DFT results

* CuCd2AlTe4 (copper cadmium aluminum telluride) (I-42m, No. 121): DFT-HSE06 E_form -0.54 eV per atom
* Zr2MoC2 (zirconium molybdenum carbide) (P-6m2, No. 187): rSCAN DOS within ~0.2 eV of EF 0.361 states/eV per atom
* intermetallic La2Au6Al (P-3m1, No. 164): DFT-r2SCAN E_form -0.75 eV per atom
* Sr2NiPdTe4 (strontium nickel palladium telluride) (C2/m, No. 12): PET-OMat-S (machine-learned potential) E_form -0.83 eV per atom
* tetragonal La2CoO4 (I4/mmm, No. 139): DFT-r2SCAN (remark: doubtful) DOS within ~0.2 eV of EF 0.112 states/eV per atom, spin polarization near the Fermi level -33.85 %, highest spin moment of any atom 2.322 Bohr magnetons [experiment: La2CoO4 (Cmce): ordered moment 2.9 μB (for Co)]
* SrCuSb (strontium copper antimonide) (P63/mmc, No. 194), in the unit cell of CaCuSb: vdW-DF-cx DOS within ~0.2 eV of EF 0.045 states/eV per atom
* Sc4C3 (scandium carbide) (I-43d, No. 220): r²SCANh theoretical band gap 1.07 eV
* Nb3Zr3VBi2 (P-62m): DFT-r2SCAN DOS within ~0.2 eV of EF 0.996 states/eV per atom
* Y3P2 (yttrium phosphide) (R-3m, No. 166): RPA@r²SCAN E_form -1.42 eV per atom
* C4H5N3O2 (P1, No. 1): RS-DDH theoretical band gap 4.70 eV
* C6H3I2NSe3 (P-1, No. 2): r²SCAN+D3(BJ) volume per atom 18.2 A^3/atom
* UPtSb (uranium platinum antimonide) (P63/mmc, No. 194): DFT (LDA) (remark: doubtful: this method may have relaxed the cell to another structure than the given one) DOS within ~0.2 eV of EF 1.425 states/eV per atom